First-principles data

Ru(0001)-(2×2) with 0.25 ML of O in hcp sites, C atom (bonded to H, 2 C and Hf; one of 10 alike) of intact adsorbed HfCp2Me2, at a coverage of 0.99/nm² / r²SCAN ΔSCF on r²SCAN+rVV10 geometries (remark: not checked against measurements; at best metastable, as a reacted form is lower) / initial-state part of the C 1s shift (relative to C bonded to H, 2 C and Hf in gaseous HfCp2Me2, after adding the adsorbate-free surface's work function): 1.66 eV